DFT results

With rVV10, we obtain for Se_S in Y2TeS [P63/mmc] (1-in-8 replacement) (remark: doubtful: it includes the strain energy of another functional's geometry) a substitution energy of 0.82 eV.

With MACE-MPA-0+D3(BJ) (machine-learned potential), we obtain for Mg2TeCl2 [R-3m] a compression modulus of 18 GPa.

Calculations on the Ca2AlSi(010) surface [Amm2] (d_slab = 19.9 Å) with r2SCAN yield a D(E) averaged from about 0.2 eV below to about 0.2 eV above EF of 0.372 states/eV per atom.

Calculations on Mg4ZnCdO6 [C2] with MACE-MPA-0 (machine-learned potential) yield a compression modulus of 146 GPa.

Calculations on Cr_V (q = 0) in VCr3 [P4/mmm] (32-atom supercell) with r2SCAN+rVV10 yield a D(E) averaged from about 0.4 eV below to about 0.4 eV above EF of 0.558 states/eV per atom.

With r2SCAN+D3(BJ), we obtain for a 2D slab of MoReS3Se [Cm] (layer count 3) a calculated bandgap of 0.00 eV.

Calculations on the Ag2AuIn(11-20) surface [P3m1] (d_slab = 6.0 Å) with WC yield a work function φ of 4.29 eV.

Calculations on a (11-20) slab of HgSnBi2 (slab thickness ca. 9 Å, Miller indices {110} referred to the underlying cubic lattice) with r2SCAN (remark: doubtful) yield a D(E) averaged from about 0.2 eV below to about 0.2 eV above EF of 0.591 states/eV per atom.

With HSE12, we obtain for ScTiAg4 [P4/mmm] a calculated bandgap of 0.00 eV.

Calculations on Pb_Si (site 4 of 4) in La2NiCuSi4 [C2] (1-in-16 replacement) with BEEF-vdW yield a D(E) averaged from about 0.4 eV below to about 0.4 eV above EF of 0.360 states/eV per atom.

Calculations on C_N (next to 4 Hf and 2 Zr) in Hf2Zr2NbN5 [I4mm] (1-in-25 replacement) with HSE06 yield a substitution energy of 1.18 eV.

With HSE06, we obtain for the Fe2Si(11-20) surface [P-3m1] (d_slab = 7.8 Å) a magnetic moment of 1.70 μ_B/atom.

With r2SCAN+SOC, we obtain for the Ta3WC3(11-20) surface [R3m] (d_slab = 6.1 Å) (remark: doubtful: it includes the strain energy of another functional's geometry) a surface energy per unit area of 3.35 J m-2.

With LDA, we obtain for the (010) surface of In4GaAs4Sb [Cm] (8.6 Å film) an ionization potential (IP) of 4.96 eV.

Calculations on P_S (4-fold site) in Rh3S8 [R-3] (1-in-24 replacement) with PBEsol yield a D(E) averaged from about 0.4 eV below to about 0.4 eV above EF of 0.315 states/eV per atom.

With r2SCAN, we obtain for the (100) surface of In2GaAl2As5 [C2] (13.9 Å film) an ionization potential (IP) of 4.82 eV.

With rev-vdW-DF2, we obtain for Cl_Te (next to 2 Cd and 2 Zn) in Cd2Zn2SeTe3 [P-4m2] (1-in-12 replacement) (remark: doubtful: it includes the strain energy of another functional's geometry) a substitution energy of 0.08 eV.

Calculations on the (001) surface of Pb2O3 [P21/c] (7.2 Å film) with HSE06 yield a calculated min. direct gap of 2.098 eV.

With vdW-DF2, we obtain for TiPtS4 [P-3m1] a D(E) averaged from about 0.4 eV below to about 0.4 eV above EF of 0.203 states/eV per atom.

With r2SCAN, we obtain for Cd_Ga in ZrAuGa2 [P4/mmm] (1-in-16 replacement) (remark: doubtful) a substitution energy of 0.55 eV.

Calculations on Au_Zn (10-fold site) in ZrCu2Zn10 [P-1] (1-in-20 replacement) with r2SCAN+SOC yield a D(E) averaged from about 0.4 eV below to about 0.4 eV above EF of 0.294 states/eV per atom.

With PBEsol, we obtain for a (10-10) film of TaMoFe4 (about 8 Å thick, with Ru for the outermost Fe) an average nearest-neighbor distance of 2.419 angstrom, a separation of the outermost nuclei along the surface normal of 7.086 angstrom and a shortest interatomic distance between a substituted site and the remainder of the film of 2.424 angstrom.

With HSE06, we obtain for the Cs2Li3I5(010) surface [C2/m] (d_slab = 7.0 Å) a calculated min. direct gap of 4.389 eV.

With HSE06, we obtain for the Ti5Nb(010) surface [Amm2] (d_slab = 4.9 Å) a D(E) averaged from about 0.2 eV below to about 0.2 eV above EF of 1.093 states/eV per atom.